Within DFT-HSE06, Cu2BeGeSe4 (space group I-4, No. 82) is found to have a theoretical least direct gap of 1.44 eV and a theoretical band gap with spin-orbit coupling of 1.30 eV. Within DFT-r2SCAN, alpha-strontium metasilicate (space group C2/c, No. 15) is found to have a density of 3.65 g/cm³, an energy above competing phases of -57 meV/atom and a cohesive energy of 6.25 eV/atom. In experiments on SrSiO3 (C2/c), the density is 3.65 g/cm³ (monoclinic). Within the study of a defect (r2SCAN, against HSE06's band edges), interstitial Zn (Zn_{i}) in ZnIn4P4S (space group R3m, No. 160) is found to have a defect's formation energy in mid-gap, under the growth that favours it of 0.90 eV and an interstitial's formation energy in mid-gap, from its element of 0.90 eV. Within HSE06, as a correction to r2SCAN, a (10-1) slab of ordered Sc0.25Al0.75N (space group Cm, No. 8) (remark: from the mean of two faces 1.8 eV apart) is found to have an electron affinity by HSE06 of 0.96 eV and an ionisation energy by HSE06 at the most stable face of 6.02 eV.